DFT results

crystal; case; theory; remark; O 1s XPS peak position on a binding-energy scale zeroed at the adsorbate-free surface's vacuum level and calibrated with one measured line [eV]; oxygen 1s core-electron binding energy shift (ΔCEBE) from the same level in the substrate [eV]; initial-state component of the O 1s binding energy shift with respect to the substrate line [eV]; final-state relaxation term in BE(O 1s) − BE(substrate O 1s) [eV]
a-SiO2 functionalized with OH at 4.1 groups/nm²; "surface O atom (bonded to Si, and to Si of the adsorbate; 0.4 Å below the adsorbate-free surface's top heavy atom) beside the adsorbed product of the step O-SiH(NMe2)2* → O-SiH(NMeCH2)* + HNMe2 (earlier: SiH(NMe2)3 binds at O-H and loses NMe2 as HNMe2), surface coverage 0.69 nm⁻²"; r2SCAN ΔSCF on r2SCAN+rVV10 geometries; "its lab check passed, but had no case like this; one small patch, and a learned potential made the glass; the surface is metastable, as it has a lower form; the product may have lower forms"; 538.47; 0.26; 0.21; 0.05
hydroxylated α-Al2O3 (0001) facet with bridge-bonded OH at a surface concentration of 15.3/nm²; "surface O atom (bonded to 2 Al, and to Zr of the adsorbate; level with the adsorbate-free surface's top heavy atom; one of 2 alike) beside the adsorbed product of the step O-H* + O-Zr(NMe2)3* → (O)2Zr(NMe2)2* + HNMe2 (earlier: Zr(NMe2)4 binds at O-H and loses NMe2 as HNMe2), surface coverage 0.73 nm⁻²"; r2SCAN ΔSCF on r2SCAN+rVV10 geometries; "its lab check passed, but had no case like this; the product may have lower forms"; 534.00; -0.24; -0.01; -0.23
hydroxylated m-HfO2(-111) with terminal and bridging OH coverages of 2.3 and 2.3 nm⁻²; O atom (bonded to C and Al, and to Hf of the surface) of intact adsorbed AlMe2(OiPr), surface coverage 0.76 nm⁻²; r2SCAN ΔSCF on r2SCAN+rVV10 geometries; its lab check passed, but had no case like this; 536.35; 1.15; 0.38; 0.77